## monoclinic Ta-Mo compound Ta4Mo3 [C2/m], (100) surface, film 10.1 angstroms in thickness
vdW-DF3-opt1 results
remark: doubtful: it includes the strain energy of another functional's geometry
surface energy: 3.2 J/m2

## orthorhombic Ti-Co compound Ti3Co [Imm2], (100) surface, film 8.6 angstroms in thickness
r²SCAN results
remark: doubtful: it includes the strain energy of another functional's geometry
surface energy: 2.2 J/m2

## hexagonal V-Rh compound VRh3 [P63/mmc], (0001) surface, film 6.4 angstroms in thickness
r²SCAN results
surface energy: 2.5 J/m2

## trigonal barium ruthenium platinum oxide (BaRuPtO6) [P312], (11-20) surface, film 10.5 angstroms in thickness
HSE results
remark: doubtful: it includes the strain energy of another functional's geometry
surface energy: 0.6 J/m2